ScZr<sub>5</sub>Al<sub>2</sub> (space group Pbam, no. 55)
functional: DFT (r2SCAN)
optical reflectivity R at 450 nm: 56 %
optical reflectivity R at 550 nm: 59 %
optical reflectivity R at 633 nm: 59 %
optical reflectivity R at 650 nm: 60 %

Ba<sub>2</sub>Ir<sub>2</sub>In (space group Immm, no. 71)
functional: DFT (r2SCAN)
optical reflectivity R at 450 nm: 47 %
optical reflectivity R at 550 nm: 47 %
optical reflectivity R at 633 nm: 48 %
optical reflectivity R at 650 nm: 49 %

Y<sub>2</sub>InS (space group R-3m, no. 166)
functional: r²SCAN+rVV10
optical reflectivity R at 450 nm: 41 %
optical reflectivity R at 550 nm: 58 %
optical reflectivity R at 633 nm: 59 %
optical reflectivity R at 650 nm: 58 %

La3ScMg2 (space group P4/mmm)
functional: DFT (r2SCAN)
optical reflectivity R at 450 nm: 58 %
optical reflectivity R at 550 nm: 59 %
optical reflectivity R at 633 nm: 59 %
optical reflectivity R at 650 nm: 59 %

Ca3Pd3Zn (space group Cmcm)
functional: DFT (r2SCAN)
optical reflectivity R at 450 nm: 42 %
optical reflectivity R at 550 nm: 51 %
optical reflectivity R at 633 nm: 59 %
optical reflectivity R at 650 nm: 61 %

CaCu<sub>4</sub>Al (space group Cmmm, no. 65)
functional: DFT (r2SCAN)
optical reflectivity R at 450 nm: 54 %
optical reflectivity R at 550 nm: 71 %
optical reflectivity R at 633 nm: 80 %
optical reflectivity R at 650 nm: 81 %

BaPtGa<sub>6</sub> (space group P4/mmm, no. 123)
functional: DFT (r2SCAN)
optical reflectivity R at 450 nm: 53 %
optical reflectivity R at 550 nm: 53 %
optical reflectivity R at 633 nm: 57 %
optical reflectivity R at 650 nm: 57 %

YPtZn (space group P-62m)
functional: DFT (r2SCAN)
optical reflectivity R at 450 nm: 46 %
optical reflectivity R at 550 nm: 49 %
optical reflectivity R at 633 nm: 56 %
optical reflectivity R at 650 nm: 57 %

La<sub>5</sub>PtIn<sub>2</sub> (space group Pbam, no. 55)
functional: DFT (r2SCAN)
optical reflectivity R at 450 nm: 52 %
optical reflectivity R at 550 nm: 57 %
optical reflectivity R at 633 nm: 57 %
optical reflectivity R at 650 nm: 57 %

SmMn<sub>7</sub>O<sub>12</sub> (space group Im-3, no. 204)
functional: r²SCAN+U
optical reflectivity R at 450 nm: 12 %
optical reflectivity R at 550 nm: 11 %
optical reflectivity R at 633 nm: 7 %
optical reflectivity R at 650 nm: 11 %

BaAgAu<sub>2</sub> (space group R-3m, no. 166)
functional: DFT (r2SCAN)
optical reflectivity R at 450 nm: 39 %
optical reflectivity R at 550 nm: 52 %
optical reflectivity R at 633 nm: 59 %
optical reflectivity R at 650 nm: 59 %

LaPtP (space group I4<sub>1</sub>md, no. 109)
functional: DFT (r2SCAN)
optical reflectivity R at 450 nm: 39 %
optical reflectivity R at 550 nm: 38 %
optical reflectivity R at 633 nm: 37 %
optical reflectivity R at 650 nm: 37 %

Sr<sub>2</sub>Au<sub>2</sub>Bi<sub>3</sub> (space group C2/m, no. 12)
functional: r²SCAN+rVV10
optical reflectivity R at 450 nm: 52 %
optical reflectivity R at 550 nm: 55 %
optical reflectivity R at 633 nm: 58 %
optical reflectivity R at 650 nm: 58 %

CaIrPtGa<sub>2</sub> (space group P4/nmm, no. 129)
functional: DFT (r2SCAN)
optical reflectivity R at 450 nm: 58 %
optical reflectivity R at 550 nm: 61 %
optical reflectivity R at 633 nm: 60 %
optical reflectivity R at 650 nm: 59 %

TiCo<sub>2</sub>Pt (space group P4/mmm, no. 123)
functional: DFT (r2SCAN)
optical reflectivity R at 450 nm: 62 %
optical reflectivity R at 550 nm: 67 %
optical reflectivity R at 633 nm: 66 %
optical reflectivity R at 650 nm: 65 %

Pu2SbTe (space group P4/mmm)
functional: r²SCAN+rVV10
optical reflectivity R at 450 nm: 29 %
optical reflectivity R at 550 nm: 34 %
optical reflectivity R at 633 nm: 34 %
optical reflectivity R at 650 nm: 34 %

rock salt YP (space group Fm-3m, no. 225)
functional: DFT (r2SCAN)
optical reflectivity R at 450 nm: 34 %
optical reflectivity R at 550 nm: 34 %
optical reflectivity R at 633 nm: 37 %
optical reflectivity R at 650 nm: 37 %

Zn<sub>6</sub>P<sub>5</sub> (space group R-3c, no. 167)
functional: DFT (r2SCAN)
optical reflectivity R at 450 nm: 44 %
optical reflectivity R at 550 nm: 37 %
optical reflectivity R at 633 nm: 30 %
optical reflectivity R at 650 nm: 29 %

Pd<sub>6</sub>AgAu (space group P4/mmm, no. 123)
functional: DFT (r2SCAN)
optical reflectivity R at 450 nm: 60 %
optical reflectivity R at 550 nm: 64 %
optical reflectivity R at 633 nm: 66 %
optical reflectivity R at 650 nm: 67 %

LaCu<sub>5</sub>In<sub>7</sub> (space group Imm2, no. 44)
functional: DFT (r2SCAN)
optical reflectivity R at 450 nm: 65 %
optical reflectivity R at 550 nm: 68 %
optical reflectivity R at 633 nm: 72 %
optical reflectivity R at 650 nm: 72 %

CaRh2In (space group P4/mmm)
functional: DFT (r2SCAN)
optical reflectivity R at 450 nm: 47 %
optical reflectivity R at 550 nm: 53 %
optical reflectivity R at 633 nm: 58 %
optical reflectivity R at 650 nm: 59 %

Ca<sub>2</sub>PtZn<sub>2</sub> (space group C2/c, no. 15)
functional: DFT (r2SCAN)
optical reflectivity R at 450 nm: 47 %
optical reflectivity R at 550 nm: 62 %
optical reflectivity R at 633 nm: 67 %
optical reflectivity R at 650 nm: 67 %

Mg6Rh5In (space group Immm)
functional: DFT (r2SCAN)
optical reflectivity R at 450 nm: 53 %
optical reflectivity R at 550 nm: 64 %
optical reflectivity R at 633 nm: 66 %
optical reflectivity R at 650 nm: 65 %

HfTa<sub>6</sub>Mo<sub>2</sub> (space group C2/m, no. 12)
functional: DFT (r2SCAN)
optical reflectivity R at 450 nm: 49 %
optical reflectivity R at 550 nm: 49 %
optical reflectivity R at 633 nm: 53 %
optical reflectivity R at 650 nm: 55 %